Calculations on neutral interstitial hydrogen in NiTeSe [P3m1, trigonal] (27-atom supercell, referenced to the pure elements) with PET-OMat-S (machine-learned potential) (remark: doubtful: it includes the strain energy of another functional's geometry) yield an energy of formation of 0.75 eV. Calculations on a neutral vacancy on the beryllium sublattice (site 3 of 5) in Be$_5$CdO$_6$ [Cm, monoclinic] (36-atom supercell, referenced to the pure elements) with MACE-MPA-0 (machine-learned potential) yield an energy of formation of 6.83 eV. With MACE-MPA-0 (machine-learned potential), we obtain for a neutral tantalum antisite on the titanium site in TiTaNbC$_3$ [Cm, monoclinic] ((10$\bar{1}$0) biaxial strain ε = +0.75%, 24-atom cell, relative to the pure elements) an energy of formation of 0.57 eV. With DFT-LDA, we obtain for a neutral O vacancy (3-fold site) in SrBe3O4 [P-62c] (48-atom cell, from the pure elements) (remark: doubtful: it includes the strain energy of another functional's geometry) an energy of formation of 7.84 eV.